* 2H-aluminium nitride, Zr$_\text{Al}$–C$_\text{N}$ pair, charge -1, spin 1/2, about Cs symmetry, nucleus: N with 4 Al at 1.89 to 1.91 Å, 3.52 Å from the atom with the most spin: r2SCAN on HSE06 geometries (remark: rough, as it's sensitive to the k-mesh; in a test radical the isotropic part was over 25% off the all-electron value) isotropic hyperfine parameter A$_{iso}$ of ¹⁴N 6.59 MHz, ¹⁴N dipolar HFCC A$_{dip}$ (A∥ = A$_{iso}$ + 2A_dip) 0.35 MHz